Compound & Space group & Case & Method & Remark & Surface energy [J/m2] \\
\hline
(11$\bar{2}$0) La$_6$RhCo$_2$ surface & No. 162 & film thickness 13.9 Å & HISS & doubtful: it includes the strain energy of another functional's geometry & 0.85 \\
(001) Pd$_8$InSn$_2$ surface & No. 71 & film thickness 6.1 Å & PBEsol & - & 1.58 \\
(110) ScZrRuCo surface & No. 216 & film thickness 11.2 Å & PET-OMat-S (machine-learned potential) & - & 1.75 \\
(110) Mg$_2$SeTe surface & No. 122 & film thickness 17.5 Å & MACE-MPA-0 (machine-learned potential) & - & 0.37 \\
(100) ScPd$_5$Ag$_2$ surface & No. 139 & film thickness 9.9 Å & MACE-MPA-0 (machine-learned potential) & - & 1.33 \\
(11$\bar{2}$0) BeHfSi surface & No. 194 & film thickness 7.4 Å & PBEsol & - & 2.53 \\
CePtIn & P-62m & (10-10) surface, 13.0 Å film & MACE-MPA-0 (machine-learned potential) & - & 1.09 \\
Cd2SnGeAs4 & I-4 & (100) surface, 6.0 Å film & PBEsol & - & 0.51 \\
(110) RuRhAlSi surface & No. 216 & film thickness 4.2 Å & vdW-DF3-opt1 & doubtful: it includes the strain energy of another functional's geometry & 2.08 \\
(10$\bar{1}$0) Zr$_2$V$_3$Pt surface & No. 194 & film thickness 4.4 Å & r2SCAN+SOC & doubtful: it includes the strain energy of another functional's geometry & 2.34 \\
(100) Ca$_2$Hf$_3$O$_8$ surface & No. 12 & film thickness 15.7 Å & MACE-MPA-0 (machine-learned potential) & - & 0.75 \\
BaSnO3 & C2/c & (010) surface, 10.4 Å film & r²SCAN & - & 0.95 \\
(010) diaspore-type HGaO$_2$ surface & - & film thickness 7.4 Å & HSE06 & - & 1.30 \\
(001) Au$_5$Ag$_6$Sn surface & No. 71 & film thickness 12.3 Å & r²SCAN & - & 1.05 \\
In2Ga2N3As & Cm & (010) surface, 6.8 Å film & HSE06 & doubtful: it includes the strain energy of another functional's geometry & 0.51 \\
(010) Y$_6$ZnSe$_5$ surface & No. 12 & film thickness 12.1 Å & LDA & doubtful: it includes the strain energy of another functional's geometry & 1.08 \\